Sc3RuGa3Ge2 (P31m)
functional: rev-vdW-DF2
density of states within about 0.4 eV of the Fermi energy: 0.343 states/eV per atom

Ca4HfNb3N8 (R-3m, #166), neutral vacant Ca site (site 1 of 2), 32-atom supercell
functional: mBEEF
density of states within about 0.4 eV of the Fermi energy: 0.248 states/eV per atom

gamma-titanium aluminide (P4/mmm, #123), substitutional As on the Al site, As doping level: 12.5%
functional: OFR2
density of states within about 0.4 eV of the Fermi energy: 0.747 states/eV per atom

ordered Sn0.25Ge0.75 (P-1, #2), substitutional In on the Sn site (next to 2 Ge and 2 Sn), 1/8 substitution
functional: r2SCAN
density of states within about 0.4 eV of the Fermi energy: 0.102 states/eV per atom

NbCu4 (I4/m, #87)
functional: r2SCAN
density of states within about 0.4 eV of the Fermi energy: 0.558 states/eV per atom

Ba6RhPd2Au (R3, #146), substitutional Pt on the Rh site, 1/4 substitution
functional: HSE12s
density of states within about 0.4 eV of the Fermi energy: 0.564 states/eV per atom

CaIrInGa2Al (Pmma, #51), substitutional Na on the Ca site, 1/4 substitution
functional: r2SCAN+rVV10
density of states within about 0.4 eV of the Fermi energy: 0.275 states/eV per atom

Zn2Ga (I4/mmm), neutral Zn vacancy, 27-atom cell
functional: PBEsol
remark: doubtful
density of states within about 0.4 eV of the Fermi energy: 0.259 states/eV per atom

Ge2Si5C5 (P3m1, #156), substitutional Sn on the Si site (site 3 of 5), 1/20 substitution
functional: GFN1-xTB (tight binding)
density of states within about 0.4 eV of the Fermi energy: 0.122 states/eV per atom

BaNiGa2 (Cmcm), Cu substituting for Ni, 1 in 8
functional: r2SCAN+rVV10
density of states within about 0.4 eV of the Fermi energy: 0.527 states/eV per atom

Au3Zn7Cu (Cm, #8)
functional: PBEsol
density of states within about 0.4 eV of the Fermi energy: 0.216 states/eV per atom
alloy formation enthalpy from the C2/m parent compounds Au3Cu8 and Au3Zn8: -29.12 meV per atom

YRuGa5 (P4/mmm, #123)
functional: optB88-vdW
density of states within about 0.4 eV of the Fermi energy: 0.336 states/eV per atom

YRh6Si4 (P-6m2, #187), substitutional Pt on the Rh site (4-fold site), 1/18 substitution
functional: OFR2
density of states within about 0.4 eV of the Fermi energy: 0.371 states/eV per atom

MgYAl (P31m), Sn substituting for Al (next to 3 Mg and 6 Y), 1 in 9
functional: PBEsol
density of states within about 0.4 eV of the Fermi energy: 0.452 states/eV per atom

La2Pt4InSi3 (C222, #21), substitutional Ge on the Si site (4-fold site), 1/9 substitution
functional: vdW-DF
density of states within about 0.4 eV of the Fermi energy: 0.516 states/eV per atom

Y8C3N (R-3m, #166), substitutional Hf on the Y site (next to 2 C and 1 N), Hf doping level: 3.12%
functional: SCAN+rVV10
density of states within about 0.4 eV of the Fermi energy: 0.696 states/eV per atom

Co2FeSi (Fm-3m, #225), substitutional Rh on the Fe site, 1/8 substitution
functional: HSE06
density of states within about 0.4 eV of the Fermi energy: 0.124 states/eV per atom
DOS spin polarization near EF: 80.05 %
largest atomic spin magnetic moment: 3.320 μB

Sc4ZnN3 (P63/mmc, #194)
functional: LDA
density of states within about 0.4 eV of the Fermi energy: 0.417 states/eV per atom

Sr3Au2Sn2 (C2/m, #12), neutral vacant Sn site, 28-atom supercell
functional: PBEsol
density of states within about 0.4 eV of the Fermi energy: 0.527 states/eV per atom

W3Mo8 (C2/m, #12)
functional: r2SCAN+SOC
density of states within about 0.4 eV of the Fermi energy: 0.539 states/eV per atom

CeNi2Ge2 (I4/mmm, #139), substitutional Co on the Ni site, Co doping level: 25%
functional: PBEsol+SOC
density of states within about 0.4 eV of the Fermi energy: 1.871 states/eV per atom
net spin magnetic moment per cell: 1.81 μB
largest atomic spin magnetic moment: 0.917 μB
maximum absolute local orbital moment: 0.168 μB

Ba2Sr6Au (Fm-3m, #225), neutral vacant Sr site, 36-atom supercell
functional: r2SCAN+D4
density of states within about 0.4 eV of the Fermi energy: 1.138 states/eV per atom

Sc2ZrS3 (P63/mmc, #194), neutral native S interstitial, 36-atom supercell
functional: HSE06
density of states within about 0.4 eV of the Fermi energy: 0.374 states/eV per atom

Zr4NbC5 (R-3m, #166), neutral vacant Zr site (site 1 of 2), 30-atom supercell
functional: PBEsol
density of states within about 0.4 eV of the Fermi energy: 0.267 states/eV per atom

PtAuCu6 (P4/mmm, #123)
functional: PBEsol
density of states within about 0.4 eV of the Fermi energy: 0.284 states/eV per atom

Ti3Ir2Si3 (Cmcm, #63)
functional: r2SCAN
density of states within about 0.4 eV of the Fermi energy: 0.609 states/eV per atom

ZrTa2Ir9 (P4/mmm)
functional: r2SCAN
density of states within about 0.4 eV of the Fermi energy: 0.438 states/eV per atom

La4SbP2Se (P2/m, #10), substitutional As on the P site (site 1 of 2), 1/8 substitution
functional: PBEsol
density of states within about 0.4 eV of the Fermi energy: 0.313 states/eV per atom

Y3Ag2Al7 (C2/m, #12), substitutional Pb on the Al site (6-fold site), 1/21 substitution
functional: PBEsol
density of states within about 0.4 eV of the Fermi energy: 0.350 states/eV per atom

YHfGe (P4/nmm, #129), substitutional Ti on the Hf site, 1/8 substitution
functional: r2SCAN+SOC
density of states within about 0.4 eV of the Fermi energy: 0.719 states/eV per atom

MnNb2S4Se2 (P3m1, #156), substitutional Ti on the Nb site (site 2 of 2), 1/8 substitution
functional: rVV10
remark: not the ground state; doubtful: the cells may differ in a second way, such as a distortion that only some of them made, so their differences needn't come from the stated change
density of states within about 0.4 eV of the Fermi energy: 0.594 states/eV per atom
DOS spin polarization near EF: -1.72 %
net spin magnetic moment per cell: 12.01 μB
largest atomic spin magnetic moment: 2.589 μB

Nb9Bi2S16 (Cm, #8), short dopant–dopant distance
functional: r2SCAN+D3(BJ)
density of states within about 0.4 eV of the Fermi energy: 0.459 states/eV per atom
pair binding energy (negative = bound): 0.032 eV